Computed values

crystal & symmetry & method & shear modulus [GPa] & modulus of elasticity in tension [GPa] \\
\hline
YPdSi$_2$ & Cmcm & r2SCAN+rVV10 & 59 & 152 \\
AcHO & R$\bar{3}$m & r2SCAN & 42 & 107 \\
ScAg$_3$ & I4/mmm & r2SCAN & 38 & 101 \\
Li$_2$CN$_2$ & R$\bar{3}$ & r2SCAN & 8 & 22 \\
LaInSb$_2$ & P2$_1$/m & r2SCAN+rVV10 & 34 & 85 \\
Ta$_{10}$Ga$_5$GeC$_2$ & Amm2 & r2SCAN & 129 & 322 \\
GaAsO$_4$ & P2$_1$/c & r2SCAN & 132 & 329 \\
CaTaNbO$_6$ & Pna2$_1$ & r2SCAN & 81 & 203 \\
BaLa$_4$Si$_3$O$_{13}$ & P$\bar{3}$ & r2SCAN & 53 & 140 \\
Ca$_5$Pb$_3$Zr$_8$O$_{24}$ & R3 & r2SCAN & 72 & 186 \\
MgHf3N & Cmcm & r2SCAN & 78 & 194 \\
Fe$_2$Cr$_3$O$_{12}$ & P2$_1$/c & r2SCAN+U & 30 & 66 \\
PbWO4 & I41/amd & r2SCAN & 16 & 46 \\
YBO$_3$ & R$\bar{3}$c & PBEsol & 57 & 150 \\
CoAsTe & P2$_1$3 & r2SCAN+rVV10 & 96 & 227 \\
SrSn$_2$Bi$_2$ & R$\bar{3}$m & r2SCAN+rVV10 & 26 & 63 \\
In4Te5 & P-3m1 & r2SCAN+rVV10 & 16 & 42 \\
PdBi4 & P4/mmm & r2SCAN+rVV10 & 9 & 24 \\
Ge$_4$MoReN$_8$ & Pmma & r2SCAN & 68 & 167 \\
LaLuTi2O7 & P21 & r2SCAN+U & 74 & 192 \\
BONH$_2$ & Pna2$_1$ & r2SCAN & 73 & 170 \\
CaF2-type PtGa$_2$ & - & r2SCAN & 23 & 66 \\
VO(AsO4) & C2 & r2SCAN+U & 40 & 90 \\
Rb$_4$TeO$_5$ & P$\bar{1}$ & r2SCAN & 20 & 51 \\